Calculated properties

compound & system & method & remark & stable charge q between the valence and conduction band edges of a-InGaZnO4 [e] \\
\hline
interstitial H near the interface of amorphous SiO2 on amorphous InGaZnO4 (model 2) & 3.1 Å into the amorphous InGaZnO4 from interface 1, bonded to 1 O at charge +1, bonded to 1 Zn at charge -1 & r2SCAN & one site in one model; shallow levels aren't counted & 1 \\
oxygen vacancy (V_O) close to the interface between amorphous Al2O3 and amorphous InGaZnO4 & 2.0 Å into the amorphous Al2O3 from interface 2 & r2SCAN & one site in one model; shallow levels aren't counted; a lower structure may be missing & 2 \\